First-principles data

Q: What does PBE+D3(BJ) give for the point defect N_{S} in trigonal MoSTe (P-3m1) (1 in every 8, with -0.8% equibiaxial strain parallel to (0001) in the ordered crystal's frame)?
A: The lattice parameter a is 3.292 Å, the cell parameter along the c axis is 12.95 Å, the ⟨d_NN⟩ (dopant site, 3-fold coordination) is 1.994 Å and the change in cell volume per atom is -0.304 %.

Q: What does r²SCAN give for N substituting for O in YAlO3 (R-3c) (8.33% N)?
A: The lattice parameter a is 5.278 Å, the cell parameter along the c axis is 12.68 Å, the ⟨d_NN⟩ (dopant site, 2-fold coordination) is 1.935 Å and the change in cell volume per atom is 1.078 %.

Q: What does HSE give for a (010)-oriented monoclinic AuC2CoSe2 surface (Pc) (5.6 Å thick film)?
A: The conduction band minimum below the vacuum level is 4.1 eV.

Task: estimate the PBEsol+D3(BJ)-ATM result for a (110)-oriented cubic AlAs surface (16.2 Å thick film).
Answer: IP 5.4 eV
Measurements on AlAs (F-43m) find an ionisation energy of 6 eV.

Task: estimate the GGA-PBEsol result for the (010) surface of Cu2Al3 (C2/m) (8.7 Å film).
Answer: mean distance to the closest neighbouring atom 2.509 Å, separation of the film's two opposite outermost atomic planes 7.883 Å and minimum atomic pair distance r_min 2.489 Å

Task: estimate the r²SCAN result for the neutral point defect V_{Mo} in orthorhombic MoReS2Te2 (Imm2) (calculated in a cell of 24 atoms).
Answer: average DOS within approximately ±0.4 eV of the Fermi level 0.401 states/eV per atom

Task: estimate the DFT-LDA result for monoclinic AlGaIn3N8ScY2 (Cm).
Answer: formation enthalpy -1.0 eV per atom

Task: estimate the GGA-PBE result for the point defect Ga_{Au} in cubic Au (Fm-3m) (doped with 3.7% gallium) (remark: doubtful: the k-mesh, or the interpolation on it, may be too coarse).
Answer: average DOS within approximately ±0.4 eV of the Fermi level 0.334 states/eV per atom

Task: estimate the revPBE result for a (11-20)-oriented rhombohedral Al4AsP2Sb surface (R3m) (10.1 Å thick film).
Answer: conduction band minimum below the vacuum level 4.3 eV

Q: What does GGA-PBE give for hexagonal Hf3P2Se3 (P-62m)?
A: The density is 8.276 g/cc, the mean distance to the closest neighbouring atom is 2.643 Å, the lattice parameter a is 7.392 Å, the cell parameter along the c axis is 3.537 Å and the mean nearest-neighbour (NN) distance of selenium for a coordination number of 3 is 2.603 Å.

Q: What does GGA-PBE give for a (11-20)-oriented trigonal GeIr2Pd2Si surface (P3m1) (4.1 Å thick film)?
A: The average DOS within approximately ±0.2 eV of the Fermi level is 0.809 states/eV per atom.

Task: estimate the r²SCAN result for rhombohedral CHf2N (R-3m).
Answer: average DOS within approximately ±0.4 eV of the Fermi level 0.219 states/eV per atom